Simulation summary

compound; system; functional; remark; Al 2p3/2 binding energy shift relative to the substrate peak [eV]
bare α-Al2O3(0001); "surface Al atom (bonded to 3 O, and to C of the adsorbate; 0.6 Å above the adsorbate-free surface's top heavy atom) beside reacted GaEt3 (split into C4H10Ga (on Al and O) and C2H5 (on Al)), coverage 0.73 per nm²"; PBEsol ΔSCF on r2SCAN+rVV10 geometries; "its lab check passed, but had no case like this; other products may be lower"; -0.91